tetragonal MnPd2F6 (No. 136) was studied in r2SCAN+U, where its largest altermagnetic band splitting equals 0.28 eV, its avg. altermagnetic splitting ΔE_avg equals 0.038 eV and its energy of the lowest non-altermagnetic order relative to the lowest altermagnetic order equals 6.8 meV per magnetic atom.

orthorhombic Na3AlF6 (No. 71) was studied in HSE06, where its calculated minimum direct band gap equals 8.32 eV.

Within r2SCAN+U, FeSb2O4 (P42/mbc) is found to have a volumetric mass density of 5.39 g/cm^3 and a decomposition energy (negative if stable) of -15 meV atom⁻¹. Experimentally, it has a density of 5.53 g/cm³ (schafarzikite, single crystal).

Within r2SCAN, monoclinic CdS2O7 (No. 5) is found to have a volumetric mass density of 3.42 g/cm^3, a decomposition energy (negative if stable) of 16 meV atom⁻¹ and a cohesive energy Ec of 4.09 eV per atom.

orthorhombic YAlO3 (No. 74) was studied in r2SCAN, where its volumetric mass density equals 5.38 g/cm^3, its decomposition energy (negative if stable) equals 25 meV atom⁻¹ and its cohesive energy Ec equals 6.86 eV per atom. When YAlO3 (Pnma) is measured, the density is 5.37 g/cm³ (298 K, Ce-activated).

Within r2SCAN+rVV10, orthorhombic K2RhO2 (No. 71) (remark: the magnetic order is undecided) is found to have a magnetization M of 0.20 μB per atom.

Within r2SCAN0, rhombohedral LuYCl6 (No. 146) is found to have a decomposition energy (negative if stable) of 1 meV atom⁻¹.

Within r2SCAN, Mo3Se2I2 (P1) (no spin) is found to have a V/N of 25.1 Å3/atom.

Within r2SCAN, cubic TaReOsSi (No. 216) is found to have a bulk modulus K of 306 GPa.

Within r2SCAN, rhombohedral Ta2Zn3Al (No. 166) is found to have a shear modulus μ of 118 GPa and a Young's modulus of 287 GPa.

Within r2SCAN, TcCoSi (Pnma) is found to have a volumetric mass density of 8.56 g/cm^3, a decomposition energy (negative if stable) of -32 meV atom⁻¹, a cohesive energy Ec of 5.62 eV per atom and a density of states at the Fermi energy of 0.60 per eV per atom.

tetragonal CaRh2Si2 (No. 139) was studied in r2SCAN, where its formation energy per atom equals -1.04 eV per atom.